DFT results

* germanium dangling bond with two Ge neighbors and one O neighbor, near the interface between Ge(001) and HfO2, 0.4 Å into the Ge from interface 2, the lower (001) face of Ge against HfO2, total charge -1, reaction: Ge-H + H in a bond of the channel → bare Ge + H2: hybrid DFT (HSE06) (remark: one path at one site in one model; the bonds that change differ from those named; may include a change elsewhere in the stack; the reactants have a lower arrangement; not checked against measurements) energy of the initial state relative to the neutral dangling bond alone, H2 in the gas and an electron at the conduction edge of Ge 0.42 eV